DFT results

the reaction AlH(N(CH3)3)* → AlH* + N(CH3)3* on Al/Co-terminated CoAl(110)
functional: harmonic transition-state theory on optB88-vdW//rev-vdW-DF2
remark: the same calculation in rev-vdW-DF2 missed its lab check on barriers; further bonds break past the saddle
log10 of the forward rate constant in s⁻¹ (200 °C): 2.7
log10 of the forward rate constant in s⁻¹ (300 °C): 4.8
log10 of the forward rate constant in s⁻¹ (400 °C): 6.3
log10 of the backward rate constant in s⁻¹ (300 °C, per site at unit coverages): 8.3